Computed values

Within r²SCAN, orthorhombic Ba2PdGa5 (Cmcm) is found to have a reflectance (450 nm) of 51 %, a reflectance (550 nm) of 54 %, a reflectance (633 nm) of 55 % and a reflectance (650 nm) of 55 %.
Ba3Pt2Zn4 (C2/m) was studied in r²SCAN, where its elastic constant (C46) equals 3.2 GPa.
HfFePt2 (P4/mmm) was studied in r²SCAN, where its shear modulus equals 97.8 GPa, its Young's modulus equals 253 GPa, its Poisson ratio equals 0.29, its density equals 16.8 g/cm³, its hydrostatic bulk modulus equals 204 GPa and its universal anisotropy index equals 0.60.
orthorhombic CrIr2Al8 (Immm) was studied in r²SCAN, where its resistivity times mean free path along worst axis equals 271 ×10⁻¹⁶ Ω m².
tetragonal Ba2AgAu7 (P-4m2) was studied in r²SCAN, where its density equals 12 g/cm³.
orthorhombic V2CuZn (Pmma) was studied in r²SCAN, where its interband ε2 (3 eV) equals 20 and its interband ε2 (5 eV) equals 7.4.
Within r2SCAN+rVV10 shifted to the HSE06 gap, rhombohedral RbErSeS (R3m) is found to have a refractive index at 589 nm (across c) of 2.36 and a refractive index at 589 nm (along c) of 2.24.
Within r²SCAN, Ba2PdPt3Al4 (P-4m2) is found to have a volume of 21.1 Å³ per atom.
monoclinic EuSbO4 (P21/c) was studied in r2SCAN shifted to the HSE06 gap, where its onset of direct absorption at 1 per μm equals 3.59 eV, its calculated onset above band gap equals 0.05 eV, its onset of direct absorption at 10 per μm equals 3.72 eV, its direct absorption at 589 nm equals 0.00 per μm and its efficiency of an ideal solar cell 0.5 μm thick by direct absorption equals 0.9 %.
Within HSE06, rhombohedral YRhH6 (R-3m) is found to have a calculated least direct gap of 2.96 eV and a calculated band gap with spin-orbit coupling of 1.82 eV.
Within r²SCAN, tetragonal V2WCr (P4/mmm) is found to have a permittivity at 633 nm (ε1) of 8.2 and a permittivity at 633 nm (ε2) of 31.
Within r²SCAN, NbV2Co9 (P4/mmm) is found to have a mean Bader charge (Nb) of 1.21 e, a mean Bader charge (V) of 1.09 e and a mean Bader charge (Co) of -0.38 e.
tetragonal Ca2MgAu4Al3 (P-4m2) was studied in r²SCAN, where its electrons per atom (filled shells, Au 5d) equals 9.7, its band centre from the Fermi level (filled shells, Au 5d) equals -5.37 eV, its electrons per atom (filled shells, Al 3p) equals 2.8 and its band centre from the Fermi level (filled shells, Al 3p) equals -3.02 eV.
tetragonal VW8 (I4/mmm) was studied in r²SCAN, where its electrons per atom (filled shells, V 3d) equals 3.9, its band centre from the Fermi level (filled shells, V 3d) equals -1.96 eV, its electrons per atom (filled shells, W 5d) equals 4.9 and its band centre from the Fermi level (filled shells, W 5d) equals -3.04 eV.
Within r2SCAN shifted to the HSE06 gap, Cs2Pt(CO3)2 (C2/m) is found to have a refractive index at long wavelengths of 1.70, an electronic permittivity of 2.89, a refractive index at 589 nm of 1.72, a birefringence at long wavelengths of 0.155, a birefringence at 589 nm of 0.169 and a Abbe number of 42.
Within r²SCAN, cubic ScMg16Al12 (I-43m) is found to have a colour CIELAB (L*) of 92, a colour CIELAB (a*) of 0.00, a colour CIELAB (b*) of 0.00 and a colour CIELAB (C*) of 0.00.
Within r²SCAN, La3CoGe2 (Pnma) is found to have a site moments (Co) of 1.29 μB.
triclinic Mg3Si4O10(OH)2 (P-1) was studied in r2SCAN+rVV10, where its bulk modulus equals 58 GPa. Measurements on it find a bulk modulus of 35.5 GPa (talc, isothermal, Birch-Murnaghan fit, in situ P-V-T diffraction).
trigonal MgNi2In2 (P-3m1) was studied in r²SCAN, where its quadrupole coupling size (Ni) equals 0.720 MHz, its highest NQR line (Ni) equals 0.360 MHz, its field gradient Vzz (In) equals -12.9 ×10²¹ V/m², its field gradient's asymmetry (In) equals 0.00, its quadrupole coupling size (In) equals 241 MHz and its highest NQR line (In) equals 40.2 MHz.
Within r2SCAN+rVV10, monoclinic RbNiNpS3 (P21/m) is found to have a band centre from the Fermi level (filled shells, Np 5f) of -1.05 eV, an electrons per atom (filled shells, S 3p) of 4.7 and a band centre from the Fermi level (filled shells, S 3p) of -3.42 eV.
Ti4ZnC2As (P-6m2) was studied in r²SCAN, where its mean Bader basin volume (Ti) equals 9.6 Å³, its mean Bader basin volume (Zn) equals 22.3 Å³, its mean Bader basin volume (C) equals 13.4 Å³ and its mean Bader basin volume (As) equals 20.7 Å³.
Within r2SCAN+rVV10, Th3P4-type Nd3Se4 is found to have a states at the Fermi level of 0.70 per eV per atom.
Within r2SCAN+U, orthorhombic CuCdPu2O8 (Cmmm) is found to have a volume of 13.0 Å³ per atom.
Within r²SCAN, triclinic P2TeO7 (P-1) is found to have an electrons per atom (filled shells, O 2p) of 4.9 and a band centre from the valence band top (filled shells, O 2p) of -3.27 eV.